Calculated properties

| Compound | Space group | System | Theory | Remark | Result |
|---|---|---|---|---|---|
| pristine Cu(111) | - | surface Cu atom (bonded to 9 Cu, and to O of the adsorbate; 0.1 Å above the adsorbate-free surface's top heavy atom) beside intact adsorbed Si(OEt)4, coverage 0.67 per nm² | r2SCAN on r2SCAN+rVV10 geometries | - | ground-state Bader charge of Cu 0.10 e; q_Bader(Cu) with the core hole (hole charge included) 0.59 e |
| N2O on MeCp-covered Ru(0001) (MeCp coverage 1.9 nm⁻²) | - | 1.59 nm² cell | r2SCAN+rVV10//rev-vdW-DF2 | the same calculation in rev-vdW-DF2 missed its lab check on clean surfaces | adsorption energy ΔE_ads (exothermic negative) -1.60 eV |
| zinc and zirconium co-doped AlN, hexagonal BN-like polymorph with planarity enforced, 16.7% and 16.7% of cation sites respectively | - | clamped to the wurtzite phase's (0001) plane at -1% biaxial strain, one quasi-random Al32Zn8Zr8N48 cell | r2SCAN+rVV10 | not checked against measurements | ΔE relative to the wurtzite film 376.3 meV per formula unit |
| F-terminated α-Al2O3(0001) (10.2 F/nm²) | - | ligand transfer F* + SiCl3(CH3) → Cl* + SiFCl2(CH3), which hands Cl to a top Al atom (originally bonded to 2 O and 2 F), 1.37 nm² cell | r2SCAN+rVV10 | the starting site has a lower form | Cl-Al separation at the saddle point (bond formed in the reaction) 2.21 Å; Si-F separation at the saddle point (bond formed in the reaction) 1.91 Å; r(Si-Cl) at the TS, bond broken 2.53 Å; r(F-Al) at the TS, bond broken 1.77 Å; lower bound on the imaginary frequency of the first-order saddle point 99 1/cm |
| cubic AlSc | Pm-3m | free-standing 0.78 nm diameter [110] nanowire, 12 atoms per repeat, as Al6Sc6 | PBEsol on rescaled r2SCAN geometries | this method missed its lab check on elements' work functions | electron work function 3.37 eV |
| Si(100)-(2×1), with one H on each dimer atom | - | recoil ejection of SiH from the surface, kick 50° from the outward normal at a random open azimuth to the group SiH as a whole, which has 3 Si-Si bonds to the surface and whose Si lies 1.39 Å below the highest atom, 1.18 nm² cell at 0 K, one trajectory after a recoil of 10.14 eV, the departing fragment being the kicked atoms with any ligands that hung on them, less any that have broken away | r2SCAN molecular dynamics | - | KE_⊥ of the departing fragment at 10.08 fs 3.59 eV; KE_⊥ of the departing fragment at 21.02 fs 2.41 eV; KE_⊥ of the departing fragment at 36.19 fs 1.21 eV; KE_⊥ of the departing fragment at 56.91 fs 0.70 eV; KE_⊥ of the departing fragment at 80.11 fs 0.73 eV; KE_⊥ of the departing fragment at 105.1 fs 0.44 eV |
| bixbyite In2O3 | - | substitutional boron on the oxygen site, charge +5, B relaxed off the site, like an interstitial beside a vacancy, no free-carrier scattering, 1e20 defects/cm³ | HSE06 (partly with r2SCAN force constants) + T-matrix and Boltzmann transport | the same calculation in r2SCAN missed its lab check on dopants that give free carriers | LTC at 300 K with the defect modelled solely by its mass difference ΔM 12.8 W/mK |
| Rh-for-Ti substitution in amorphous Ti47N33O20 | - | mean over sites | PBEsol on r2SCAN geometries | not checked against measurements; a learned potential made the glass; some hops don't start from their lowest state; sites were chosen for an easy hop of the host's atom | solute–vacancy binding energy for an adjacent Ti vacancy (positive = attraction) -0.22 eV; activation energy of the vacancy hop relative to that of Ti itself (difference in barriers minus vacancy binding) -0.29 eV |
| beta-Ga2O3 | C2/m | Ti on Ga's site next to interstitial O, charge 0, spin 1/2, on the Ga site with 6 O at a mean 2.00 Å, about C1 symmetry, nucleus: O with 3 Ga at 1.84 to 1.93 Å, 2.24 Å from the atom with the most spin | DFT-HSE06 | this charge is never the stable one | l = 1 component of the spin population in the atom's PAW sphere 0.079 electrons |
| Zn2SiO4 (amorphous) | - | reaction Si-O + NH3 → Si-NH2 + H-O of one molecule with one Si-O bond, at one 1.63 Å bond picked as typical, with the attacked Si bonded to 4 O, and the leaving O to 1 Si and 2 Zn at angles of 124° and 129° to the bond, in the product | r2SCAN+rVV10 | a learned potential made the glass; other bonds change too; the attacked bond doesn't fully break | net charge on the attacked Si by Bader partitioning 3.21 e; AIM charge on the departing oxygen atom -1.38 e; q_Bader(N of the molecule) -1.49 e; AIM charge on the hydrogen atom being transferred 0.64 e |
| 4H-SiC | P63mc | Ag on Si's site, 4H polytype, hexagonal (h) Si site, neutral, 3 unpaired electrons | PBEsol (partly with r2SCAN force constants) + T-matrix | not checked against measurements; leaves out scattering by the defect's spin or reorientation; from a small supercell, whose images affect the defect strongly | lowest resonant phonon-scattering frequency, sharp or broad, from the scattering phase shifts 3.7 THz |
| a-InGaZnO4 cooled at a rate of 270 × 10¹² K/s | - | O atom (neighbours Ga at 1.92 Å (which has 5 O), Zn at 1.98 Å (5 O), In at 2.08 Å (6 O)), defect-free, quenched sample 8, 1 eV broadening, energy scale calibrated to ZnO's measured peak | LAK with a full core hole on r2SCAN geometries | such values missed their lab check; a learned potential made the glass | O K-edge absorption threshold (taken at a cross-section of 0.25 Mb) 531.66 eV; centroid energy of the O K-edge absorption spectrum between 528 and 548 eV 538.41 eV; location of the 1st of 4 maxima in the O K-edge absorption cross-section 533.1 eV; energy of the 2nd of 4 maxima in the oxygen K-edge X-ray absorption spectrum 537.3 eV; E_peak (O K-edge absorption, peak 3 of 4) 538.9 eV; location of the 4th of 4 maxima in the O K-edge absorption cross-section 541.0 eV |
| ordered Hf0.5Zr0.5O2 | Pc | oxygen monovacancy complexed with substitutional tungsten on the hafnium site, polar orthorhombic phase, Hf and Zr in alternate (001) planes, charge 0, spin 1, on the O site with 2 Hf and 2 Zr at a mean 2.19 Å, about C1 symmetry, nucleus: Zr with 7 O at 2.04 to 2.29 Å, 3.46 Å from the atom with the most spin | r2SCAN on HSE06 geometries | hardly checked against measurements for such a metal; the isotropic part lacks core polarization; in a test radical the isotropic part was over 25% off the all-electron value | Zr-91 spin-dipolar hyperfine constant A_dip (A∥ = A_iso + 2A_dip) -0.28 MHz |
| CuAu-I ordered In0.5Ga0.5As | P-4m2 | substitutional zinc on the gallium site complexed with substitutional silicon on the gallium site, In and Ga in alternate (001) planes (the real alloy is mostly random), charge 0 | DFT-r2SCAN | - | net atomic charge from Bader analysis for one As atom 1.3 Å from the center of the defect -0.79 e; mean net Bader charge of 2 arsenic atoms located 3.2 Å from the center of the defect (algebraically lower of 2 site types there) -0.78 e; average Bader charge of 2 As atoms 3.2 Å from the defect center (higher-valued of 2 types at that distance) -0.70 e; mean Bader charge on 4 In atoms at 3.6 Å from the defect centre 0.70 e; q_Bader(As) for one atom 4.3 Å from the defect center (lower of 2 distinct values at this distance) -0.78 e; partial charge q from Bader analysis of one As atom 4.3 Å away from the defect center, the higher in signed value of 2 types there -0.70 e |
| amorphous indium gallium oxide with an atomic In:Ga ratio of 3:1 | - | In atom (bonded to 5 O; 2.69 Å from the defect) at interstitial H (charge +1; as a hydroxyl; nearest metals Ga at 2.4 Å, In at 2.6 Å, In at 2.7 Å, In at 3.4 Å and In at 3.6 Å) | LAK on r2SCAN geometries | such values missed their lab check, which had only other elements; a learned potential made the glass; the sign means little, as η is near 1 | quadrupole coupling constant C_Q of ¹¹⁵In 169 MHz |
| hexagonal GaN | - | substitutional arsenic on the nitrogen site complexed with substitutional arsenic on the nitrogen site, charge +1, spin 1/2, about Cs symmetry, nucleus: Ga with 3 N at 1.92 to 1.93 Å and 1 As at 2.28 Å, 2.28 Å from the atom with the most spin, mean of 2 alike | DFT-HSE06 | the isotropic part lacks core polarization | isotropic hyperfine parameter a(⁶⁹Ga) -26.2 MHz; Ga-69 dipolar hyperfine constant A_dip (A∥ = A_iso + 2A_dip) -1.20 MHz |
| amorphous In-Ga oxide (In:Ga = 1:2) | - | O atom (bonded to 1 In and 3 Ga at 1.88 to 2.30 Å), defect-free, quenched sample 4 | DFT-r2SCAN | such values missed their lab check; a learned potential made the glass | oxygen-17 quadrupolar coupling C_Q 2.87 MHz; η (EFG) 0.72 |
| reactant complex of the gas-phase protolysis Rh(C2H4)2Cp + HBr → Rh(C2H4)2Br + CpH | - | singlet | r2SCAN-D4//ωB97X-D3(BJ) | not checked against measurements | H − H(separated reactants) at 298 K -32.9 kJ mol⁻¹ |
| homogeneous gas-phase protolytic reaction between Hf(CH3O)4 and CH3SH producing Hf(CH3O)3(CH3S) and CH3OH | - | - | PBE0-D3(BJ)//ωB97X-D3(BJ) | the same calculation in ωB97M-V missed its lab check on activation energies; the saddle lies below the separated products | enthalpy of the singlet transition state relative to the separated reactants at 298 K 4.5 kJ mol⁻¹ |
| polar orthorhombic (Pca21) Hf0.5Zr0.5O2 with Sc on 12.5% of the cation sites and compensating vacancies on 3.12% of the O sites | - | clamped to the polar phase's (111) plane at +2% biaxial strain, in its own lowest orientation, one quasi-random Hf14Zr14Sc4O62 cell | DFT (LDA) | not checked against measurements; the polar phase is strongly distorted; the best-oriented polar phase is strongly distorted | energy relative to the polar o-phase (Pca2_1) film 0.0 meV per formula unit |
| the second intermediate in the aqueous cleavage of the Si-C bond of SiF3-CH2CH2SiH3 (a cluster model of SiC or SiCO) by HF2⁻ | - | 3 further explicit waters, etchant at 1 mol/L, associative path; at this point: adduct | B3LYP-D4/C-PCM | - | interatomic distance r(Si-C) for the bond to the departing group 1.923 Å |
| monoclinic HfO2 | P21/c | Ba on Hf's site next to Ba on Hf's site, charge -1, spin 1/2, about C1 symmetry, nucleus: Hf with 8 O at 2.12 to 2.32 Å, 2.32 Å from the atom with the most spin | r2SCAN on HSE06 geometries | this charge is never the stable one; the isotropic part lacks core polarization | isotropic hyperfine coupling constant of ¹⁷⁷Hf -14.9 MHz; ¹⁷⁷Hf anisotropic hyperfine parameter b (A∥ = a + 2b) -0.72 MHz |
| amorphous indium zinc oxide with an atomic In:Zn ratio of 1:3 | - | O atom (bonded to 4 Zn; 2.80 Å from the defect) at interstitial H (charge +1; as a hydroxyl; nearest metals Zn at 2.3 Å, Zn at 2.5 Å, Zn at 2.5 Å, Zn at 2.5 Å and In at 2.6 Å) | HSE06 on r2SCAN geometries | such values missed their lab check; a learned potential made the glass | oxygen-17 quadrupolar coupling C_Q 1.82 MHz |
| amorphous indium zinc oxide with an atomic In:Zn ratio of 1:2 | - | O atom (bonded to 2 In and 2 Zn; 3.77 Å from the defect) at an O vacancy (charge +2; the missing O was bonded to 5 Zn; nearest metals Zn at 2.0 Å, Zn at 2.1 Å, Zn at 2.1 Å, Zn at 2.5 Å and Zn at 2.5 Å) | DFT-r2SCAN | not checked against measurements; a learned potential made the glass; includes a lasting rearrangement of the glass; without the cell's charged background, about 0.2 eV higher per unit of positive charge; with the core hole its sign may differ | O 1s XPS binding energy shift (initial-state approximation) referenced to the mean of all O sites in the defect-free film -0.16 eV; ΔE_B(O 1s, initial state) with respect to the same site in the defect-free cell 0.17 eV |
| bare Mo(110) surface | - | one impact of a neutral 75 eV Ar atom, incident along the normal, aimed at a point 0.1 Å from the middle of the widest gap between the top atoms, on a line that passes 1.56 Å from Mo at the top and 1.72 Å from Mo at the top, slab at 0 K, at the moment of the greatest force on the projectile | r2SCAN+rVV10 on r2SCAN geometries | not checked against measurements; one trajectory, not a mean | P.E. w.r.t. the resting slab and a non-interacting projectile 44.73 eV |
| COH* → OH* + C* step on the Si-terminated (021) surface of ZrSi2 (axes c < a < b) | - | - | rev-vdW-DF2 | this method missed its lab check | activation energy (E_a) relative to the adsorbed reactant state 0.33 eV |
| Mg substituted for the threefold-coordinated Al of a dangling bond backed by three N, near the interface of Si3N4 with the polar faces of Al0.25Ga0.75N | - | 0.7 Å into the Al0.25Ga0.75N from interface 1, the metal face, (0001), of Al0.25Ga0.75N against Si3N4 | DFT-r2SCAN | one site in one model; one charge is only metastable; the same calculation in HSE06 missed its lab check | (0/-1) charge transition level above the VBM of Al0.25Ga0.75N 3.52 eV |
| β-Si3N4 | - | oxygen interstitial defect complexed with an oxygen interstitial defect, net spin 0 μB at charge -2 and 1 μB at charge -3, in a metastable form at charge -2 | DD-r2SCAN | a lower electronic state was found; one charge is never the lowest (negative U); the pair isn't bound at some charges; from an extrapolated curve; such barriers missed their lab check, and real ones can be far lower | classical e⁻ capture barrier (CCD curve crossing, q_initial = -2) 0.09 eV; Marcus-theory energy barrier to electron capture, initial charge -2 0.01 eV |
| the reaction SiH3CH3* → CH3* + SiH3* on Si-terminated C54-TiSi2(111) precovered with 1.7 C6H6 per nm² | - | 1.82 nm² cell | RPBE//rev-vdW-DF2 | it binds differently on the clean surface; the clean surface's cell may differ in width | change in transition-state energy from the clean surface, with both energies relative to the gas 0.01 eV |
| gaseous RuH(PF3)3 | - | name: hydridotris(trifluorophosphine)ruthenium | G0W0@ωB97X-D3(BJ)//ωB97X-D3(BJ) | not checked against measurements | vertical ionization energy from occupied level 1 (counted from the HOMO, degenerate levels as one) 8.1 eV; vertical ionization energy from occupied level 2 (counted from the HOMO, degenerate levels as one) 9.8 eV; vertical ionization energy from occupied level 3 (counted from the HOMO, degenerate levels as one) 10.0 eV; vertical ionization energy from occupied level 4 (counted from the HOMO, degenerate levels as one) 10.1 eV; vertical ionization energy from occupied level 5 (counted from the HOMO, degenerate levels as one) 10.5 eV; vertical ionization energy from occupied level 6 (counted from the HOMO, degenerate levels as one) 11.1 eV |
| amorphous indium zinc oxide with an atomic In:Zn ratio of 1:1 | - | O atom (bonded to 4 Zn; 2.75 Å from the defect) at an O vacancy (charge 0; the missing O was bonded to 1 In and 2 Zn; nearest metals Zn at 1.7 Å, In at 1.8 Å, Zn at 2.3 Å, Zn at 3.4 Å and Zn at 3.5 Å) | DFT-r2SCAN | such values missed their lab check; a learned potential made the glass; the structure isn't a minimum in HSE06 | oxygen-17 quadrupolar coupling C_Q 3.27 MHz; η (EFG) 0.53 |
| ZB GaAs | - | arsenic monovacancy complexed with substitutional carbon on the arsenic site, net spin 1 μB at charge -1 and 0 μB at charge -2 | DFT-r2SCAN | one charge is never the lowest (negative U); the pair isn't bound at some charges; one vibration describes it poorly; such values missed their lab check | Huang–Rhys factor in charge state -1, starting from the geometry of charge state -2 56; effective vibrational energy ħΩ of the charge -1 state along the -1/-2 configuration coordinate 10 meV; Huang–Rhys factor in charge state -2, starting from the geometry of charge state -1 32; effective vibrational energy ħΩ of the charge -2 state along the -1/-2 configuration coordinate 12 meV |